Measurements on GaSe (phase not stated) find an ionisation energy of 5.4 eV. Within HSE06@PBE, a free-standing 2D crystal of delta-GaSe (2-layer stack) is found to have an ionization potential (IP) of 5.84 eV. the ordered Sc0.5In0.5N(10-10) surface (#166) (d_slab = 5.6 Å) was studied in PBEsol, where its average nearest-neighbour interatomic distance equals 2.083 Å, its slab thickness between the outermost nuclei equals 4.398 Å and its smallest interatomic separation equals 1.991 Å. ordered CoAgSi0.5Ge1.5 (#6) was studied in PBE (remark: doubtful: it includes the strain energy of another functional's geometry), where its E_mix (ref. CoAgSi2 and CoAgGe2, both Pmc21) equals -5.276 meV/atom. the SbTeTh(100) surface (#129) (d_slab = 6.6 Å) was studied in r2SCAN, where its calculated band-gap energy equals 0.00 eV. Within r2SCAN, the (0001) surface of TiGe (P63/mmc) (15.2 Å film) (remark: doubtful: it includes the strain energy of another functional's geometry) is found to have a surface formation energy of 1.31 J m⁻². The (001) surface of VW2Si6 (Immm) (14.3 Å film) was studied in r2SCAN, where its work function φ equals 4.91 eV. A (100)-oriented film of AlNaSi (thickness ≈ 8 Å) was studied in PBE+D3(BJ) (remark: doubtful: the gap is so narrow that the bands may be crossed or inverted), where its calculated direct band gap equals 0.165 eV. V2TaMoSi4 (Pmm2) was studied in PBEsol, where its N(E) within ~0.4 eV of E_F equals 0.611 states/eV per atom. Within HSE03, a neutral missing S atom (VS) (site 5 of 5) in Cd3S5TeZn3 (#156) (supercell size: 36 atoms) is found to have a calculated largest spacing between adjacent energy levels near the Fermi level of 1.045 eV and a calculated occupied-unoccupied gap of 1.045 eV. Within LAK, Hg substituting for Al (next to 4 N) in Ga2Al2N3As (P3m1) (1 in 8) is found to have a N(E) within ~0.4 eV of E_F of 0.068 states/eV per atom. Within PBE, the O6Pb2TaY(010) surface (#38) (d_slab = 9.3 Å) is found to have an electron affinity of 3.56 eV. The (001) surface of NbPSe (Immm) (12.4 Å film) was studied in PBE, where its N(E) within ~0.2 eV of E_F equals 0.393 states/eV per atom. Within PBEsol, NbSe16Ta2V (#97) is found to have a N(E) within ~0.4 eV of E_F of 0.264 states/eV per atom, a spin polarization P close to the Fermi level of 12.95 %, a maximum spin magnetic moment on a single atom of 0.518 μB and an E_mix (ref. TaNbSe8 and TaVSe8, both P422) of -0.247 meV/atom. A free-standing 2D crystal of AlBiS3 (#156) (2-layer stack) was studied in PBE+D3(BJ) (remark: doubtful), where its ionization potential (IP) equals 4.03 eV. A neutral Te vacancy (next to 3 Hg and 1 Zn) in CdHgZnTe3 (P3m1) (24-atom cell, from the pure elements) was studied in PBEsol, where its defect formation enthalpy ΔH_f equals 1.61 eV. A neutral missing Hf atom (VHf) (site 1 of 2) in CHf2N2Zr (#44) (30-atom supercell, elemental reference states) was studied in AM05 (remark: doubtful: it includes the strain energy of another functional's geometry), where its defect formation enthalpy ΔH_f equals 4.74 eV. Within PBE0@PBE, a substitutional Se impurity at the Cl site (SeCl) (next to 2 Zn) in ordered Mg0.5Zn0.5Cl2 (#115) (6.25% Se doping) (remark: doubtful) is found to have a calculated largest spacing between adjacent energy levels near the Fermi level of 2.766 eV. Within PBEsol, Cd4TeS3 (P-43m) is found to have a calculated band-gap energy of 0.62 eV. Within r2SCAN+D3(BJ), a free-standing 2D crystal of SiTe2 (#164) (5-layer stack) is found to have a work function φ of 4.85 eV. Within PBE+D4, ordered CdSe0.25S0.75 (#215) is found to have an electron effective mass of 0.10 m_0. Within rev-vdW-DF2, a sheet of SnGeSeTe (Pmc21) (3 layers) (remark: doubtful) is found to have an ionization potential (IP) of 4.42 eV. ordered Hf0.5Zr0.5O2 (#7) was studied in PBEsol, where its enthalpy of formation equals -3.56 eV/atom. ordered NiGe0.25Si0.75 (#6) was studied in PET-OMat-S (machine-learned potential), where its volume equals 12.5 Å^3/atom. the rock-salt PbSe(001) surface (d_slab = 9.3 Å) was studied in WC (remark: doubtful: it includes the strain energy of another functional's geometry), where its surface formation energy equals 0.30 J m⁻².